{"formula": "short-circuited Mo(110)/Hf0.5Zr0.5O2(001)/Mo(110) capacitor with a polar Pca2_1 film", "case": "monodomain layer 8 cation planes thick, ordered cation sublattice, abrupt junctions, bcc Mo strained to be commensurate with the layer, P measured from cubic fluorite, N-rich upper interface (1/2 extra per outermost cation), polarized away from it", "xc": "LDA on r²SCAN+rVV10 geometries", "remark": "not checked against measurements; includes any change in the interface's reconstruction", "energy relative to the stoichiometric interface (N2 reference at 0 K, uncorrected) [eV per N added]": -2.24}
{"formula": "near-interfacial As DB backed by one Al and two Ga in the Al2O3/GaAs(001) heterostructure (As-terminated substrate)", "case": "1.0 Å into the GaAs from interface 2, the lower As-terminated (001) face of GaAs against Al2O3, total charge +1, reaction: among the atoms of As-H + H in a bond of the channel, a step that breaks As-Al and As-H and forms As-H and Ga-As", "xc": "HSE06", "remark": "one path at one site in one model; a more direct path may be much lower; not checked against measurements", "forward energy barrier [eV]": 0.68, "E_a,rev [eV]": 1.71}